Computed values

r2SCAN meta-GGA predicts that bismuth magnesium titanate (R3) has a mean atoms-in-molecules (AIM) charge on Bi of 1.94 e, a mean atoms-in-molecules (AIM) charge on Mg of 1.76 e, a mean atoms-in-molecules (AIM) charge on Ti of 2.31 e and a mean atoms-in-molecules (AIM) charge on O of -1.33 e.
r2SCAN meta-GGA predicts that LaNiSi2 (Cmmm) has a mean atoms-in-molecules (AIM) charge on La of 1.46 e, a mean atoms-in-molecules (AIM) charge on Ni of -0.53 e and a mean atoms-in-molecules (AIM) charge on Si of -0.47 e.
r2SCAN meta-GGA predicts that Y2Ni4Ga3Sn (P-4m2) has a mean atoms-in-molecules (AIM) charge on Y of 1.76 e, a mean atoms-in-molecules (AIM) charge on Ni of -0.71 e, a mean atoms-in-molecules (AIM) charge on Ga of -0.20 e and a mean atoms-in-molecules (AIM) charge on Sn of -0.09 e.
r2SCAN+U predicts that AgMnAuO4 (Imma) has a mean atoms-in-molecules (AIM) charge on Ag of 0.75 e, a mean atoms-in-molecules (AIM) charge on Mn of 1.98 e, a mean atoms-in-molecules (AIM) charge on Au of 1.14 e and a mean atoms-in-molecules (AIM) charge on O of -0.97 e.
r2SCAN+U predicts that TlAg2CoF8 (P2/m) has a mean atoms-in-molecules (AIM) charge on Tl of 1.90 e, a mean atoms-in-molecules (AIM) charge on Ag of 0.87 e, a mean atoms-in-molecules (AIM) charge on Co of 1.94 e and a mean atoms-in-molecules (AIM) charge on F of -0.70 e.
r2SCAN meta-GGA predicts that Pb3Zr2TiO9 (Cm) has a mean atoms-in-molecules (AIM) charge on Pb of 1.39 e, a mean atoms-in-molecules (AIM) charge on Zr of 2.66 e, a mean atoms-in-molecules (AIM) charge on Ti of 2.29 e and a mean atoms-in-molecules (AIM) charge on O of -1.31 e.
r2SCAN+U gives InVCl2F (P4/mmm) a mean atoms-in-molecules (AIM) charge on In of 0.83 e, a mean atoms-in-molecules (AIM) charge on V of 1.55 e, a mean atoms-in-molecules (AIM) charge on Cl of -0.77 e and a mean atoms-in-molecules (AIM) charge on F of -0.83 e.
r2SCAN meta-GGA gives SrAg2As2 (I4/mmm) a mean atoms-in-molecules (AIM) charge on Sr of 1.46 e, a mean atoms-in-molecules (AIM) charge on Ag of -0.01 e and a mean atoms-in-molecules (AIM) charge on As of -0.72 e.
r2SCAN+U gives Li5CrBr2Cl6 (Cmmm) a mean atoms-in-molecules (AIM) charge on Li of 0.91 e, a mean atoms-in-molecules (AIM) charge on Cr of 1.61 e, a mean atoms-in-molecules (AIM) charge on Br of -0.69 e and a mean atoms-in-molecules (AIM) charge on Cl of -0.80 e.
r2SCAN meta-GGA predicts that Ca2Sn (P63/mmc) has a mean atoms-in-molecules (AIM) charge on Ca of 1.28 e and a mean atoms-in-molecules (AIM) charge on Sn of -2.56 e.
r2SCAN meta-GGA gives Ca6GeSi2 (Immm) a mean atoms-in-molecules (AIM) charge on Ca of 1.24 e, a mean atoms-in-molecules (AIM) charge on Ge of -2.40 e and a mean atoms-in-molecules (AIM) charge on Si of -2.13 e.
r2SCAN+U predicts that Mn4Si5O15 (P-1) has a mean atoms-in-molecules (AIM) charge on Mn of 1.74 e, a mean atoms-in-molecules (AIM) charge on Si of 3.33 e and a mean atoms-in-molecules (AIM) charge on O of -1.58 e.
r2SCAN+U predicts that Sr2NiF6 (P42/mnm) has a mean atoms-in-molecules (AIM) charge on Sr of 1.72 e, a mean atoms-in-molecules (AIM) charge on Ni of 1.51 e and a mean atoms-in-molecules (AIM) charge on F of -0.82 e.
r2SCAN meta-GGA gives K2Li2TiS4 (P42/mcm) a mean atoms-in-molecules (AIM) charge on K of 0.85 e, a mean atoms-in-molecules (AIM) charge on Li of 0.88 e, a mean atoms-in-molecules (AIM) charge on Ti of 1.75 e and a mean atoms-in-molecules (AIM) charge on S of -1.30 e.
r2SCAN+U predicts that Mn2O3(OH) (Pmc21) has a mean atoms-in-molecules (AIM) charge on Mn of 1.94 e, a mean atoms-in-molecules (AIM) charge on O of -1.13 e and a mean atoms-in-molecules (AIM) charge on H of 0.65 e.
r2SCAN+rVV10 predicts that CsHI (Immm) has a mean atoms-in-molecules (AIM) charge on Cs of 0.83 e, a mean atoms-in-molecules (AIM) charge on H of -0.02 e and a mean atoms-in-molecules (AIM) charge on I of -0.81 e.